DFT results

CoLaSb₂ (P4/nmm, tetragonal) was studied in PBEsol+SOC, where its density of states N(E) averaged over approximately EF ± 0.2 eV equals 0.619 states/eV per atom, its highest spin moment of any atom equals 0.892 Bohr magnetons and its largest magnitude of the atomic orbital moment μL equals 0.057 Bohr magnetons.
Within PBEsol+DMFT, Ti₃S (110) (Cmcm, orthorhombic) (slab thickness = 9.4 Å) is found to have a maximum dynamically screened moment of a d shell in the paramagnetic state of 0.289 Bohr magnetons, an instantaneous d-shell moment (maximum over sites) of 1.700 Bohr magnetons and a ratio of the quasiparticle effective mass to the band mass of 1.264.